First-principles data

Q: What does vdW-DF3-opt2 give for Ag3Ba2Se2Te2 [I4/mmm, tetragonal] (remark: doubtful: it includes the strain energy of another functional's geometry)?
A: The energy of formation is -0.74 eV/atom.

Task: estimate the MACE-MPA-0 (machine-learned potential) result for EuMg5 [C2/m] (remark: doubtful: it relaxed to a cell whose proportions differ from the given one's by over 8%).
Answer: energy of formation 0.00 eV/atom

Q: What does r²SCAN give for CdGeTeO6 [P312]?
A: The hole mass (harmonic mean over directions) is 1.192 m_e, the shear modulus (Hill average) is 61.45 GPa, the Young's modulus (Hill average) is 160.7 GPa, the elastic constant C11 is 309.8 GPa and the elastic constant C12 is 143.3 GPa.

Q: What does PET-MAD-S 1.6 (machine-learned potential) give for Mg4Hg3CdS2Se6 [Cm, monoclinic] (under uniaxial strain of -2% in the [010] direction)?
A: The energy relative to the unstrained cell is 1.534 meV/atom and the uniaxial stress, positive in tension is -0.898 GPa.

Q: What does PET-MAD-S 1.6 (machine-learned potential) give for NbRb3CO8 [Cm, monoclinic]?
A: The bulk modulus is 28 GPa.

Task: estimate the r²SCAN result for YFeIn5 [P4/mmm].
Answer: density of states within about 0.4 eV of the Fermi level 0.378 states/eV per atom, shear modulus (Hill average) 36.38 GPa, Young's modulus (Hill average) 91.91 GPa, largest spin moment on one atom 2.601 μB, Poisson's ratio (Hill average) 0.263 and longitudinal speed of sound in a polycrystal 3.894 km/s

Task: estimate the GGA-PBEsol result for Mo2Nb2CN3 [P3m1, trigonal] (under 1.5 GPa pressure).
Answer: density of states within about 0.2 eV of the Fermi level 0.400 states/eV per atom

Q: What does r²SCAN give for Ni7W [I4/mmm, tetragonal] (in the unit cell of WPd7)?
A: The mean distance to the nearest neighbour is 2.657 Å and the mean distance from the Ni site to its 12 nearest neighbours is 2.786 Å.

Q: What does HSE give for PdTi6Se2 [P-62m, hexagonal]?
A: The volume is 16.0 Å³/atom.

Q: What does SevenNet-0 (machine-learned potential) give for Sr4Au4AsPBi2 [P3m1] (remark: doubtful)?
A: The volume is 28.2 Å³/atom.

Q: What does OFR2 give for NbMoWReSe8 [Pmm2]?
A: The density of states within about 0.4 eV of the Fermi level is 0.428 states/eV per atom.

Q: What does PET-OMat-S (machine-learned potential) give for La6InSe8 [Fm-3m]?
A: The volume is 30.2 Å³/atom.

Q: What does r²SCAN give for Pd6VNb [P-6m2, hexagonal]?
A: The density of states within about 0.2 eV of the Fermi level is 0.600 states/eV per atom, the spin polarisation near the Fermi level is 25.11 %, the shear modulus (Hill average) is 72.86 GPa, the Young's modulus (Hill average) is 194.8 GPa, the elastic constant C11 is 321.4 GPa and the elastic constant C12 is 138.7 GPa.

Q: What does SOGGA give for InAg2CuY4 [R-3m, rhombohedral] (in the unit cell of La4CuAg2In)?
A: The density of states within about 0.2 eV of the Fermi level is 0.851 states/eV per atom.

Task: estimate the LDA result for Sc3Ca2O6 [C2/m, monoclinic].
Answer: density of states within about 0.4 eV of the Fermi level 0.257 states/eV per atom

Task: estimate the r2SCAN+D3(BJ) result for W3MoTe8 [Cc, monoclinic].
Answer: density of states within about 0.4 eV of the Fermi level 0.239 states/eV per atom and energy relative to the Pm order -0.308 meV/atom